Simulation summary

the gas-phase oxygen transfer Ru(C6H6) + N2O → RuO(C6H6) + N2; r²SCAN-D4//ωB97X-D3(BJ) (ωB97X-V for some structures) (remark: the same calculation in ωB97M-V missed its lab check on activation energies; DFT didn't confirm the whole path); ΔH_TS (T = 298 K, triplet, step 2/2, rel. to separated reactants) -97.2 kJ mol⁻¹
third transition state in the aqueous cleavage of the B-N bond of B(OH)2-NHBH2 (a cluster model of boron nitride) by HF, 3 further explicit waters, etchant at 1 mol/L, associative path; at this point: B-N breaks; B3LYP-D4/C-PCM; distance between the central B and the leaving N 1.897 Å; magnitude of the imaginary vibrational frequency 212 1/cm
isolated neutral Al–Kr diatomic system, lowest electronic state found, head-on collision, by centre-of-mass energy; scalar-relativistic r²SCAN (remark: not checked against measurements); apsis of the collision at 1000 eV 0.4962 Å; apsis of the collision at 3000 eV 0.3238 Å
Al1 Mo3 (Pm-3n, No. 223), off-center Cl on the Mo site; r²SCAN (remark: not checked against measurements); formation energy relative to the most stable Cl site in the extreme Mo-rich limit, where a native defect has zero formation energy 1.34 eV; formation energy relative to the most stable Cl site in the extreme Al-rich limit, where a native defect has zero formation energy 0.00 eV; relative formation energy of Cl (most stable site = 0) at chemical potentials midway between the two limits 0.00 eV
Cu2O(100) slab with 5.6 bridge-bonded OH per nm² (native Cu oxide model), reaction O-H* + Ru(EtCp)(NC4H4) → O-Ru(EtCp)* + pyrrole (Ru(EtCp)(NC4H4) = (ethylcyclopentadienyl)(pyrrolyl)ruthenium), 1.43 nm² cell; r²SCAN+rVV10; d_TS(H–N) of the bond formed in the reaction 1.22 Å; d_TS(Ru–O) of the bond formed in the reaction 2.21 Å; d_TS(O–H) of the bond cleaved in the reaction 1.31 Å; d_TS(Ru–N) of the bond cleaved in the reaction 2.85 Å; Ru-C interatomic distance at the TS geometry (min. of 4 bonds broken in the reaction) 2.22 Å; longest ruthenium–carbon distance in the transition state among the 4 such bonds broken in the reaction 2.73 Å
HBr on a fluorinated rutile TiO2(110) slab with 5.2 terminal and 5.2 bridging F per square nanometre, coverage 0.87 per nm², intact; RPBE-D3//r²SCAN+rVV10 (remark: not checked against measurements; depends on the slab's thickness; the surface is metastable, as it has a lower form); adsorption energy (negative if bound) -0.21 eV
F_Si in TaSi2(10-12) (Si termination, depth 0.4 Å), F relaxes off the site; RPBE on rescaled rev-vdW-DF2 geometries (remark: the same calculation in rev-vdW-DF2 missed its lab check on pure metals); F-for-Si substitutional energy with μ(F) = E(HF, gas) − ½E(H2, gas) and μ(Si) = E(solid Si) per atom -0.52 eV; segregation energy ΔE_seg referenced to a like site 4.2 Å beneath the surface (negative values favour this site) -3.90 eV
interstitial B at the coincidence interface of tetragonal WSi2(110) with Si-terminated 3C-SiC(111), one solute atom per 0.71 nm², matched at 4:9 surface cells, rotated by 0.2°, SiC strained by -1.7% and -2.5%; r²SCAN (remark: not checked against measurements; an idealized interface, with no sites tried inside the SiC); E_seg^FS, interstitial solute from bulk WSi2 to the WSi2 fracture surface (negative = bound) -2.82 eV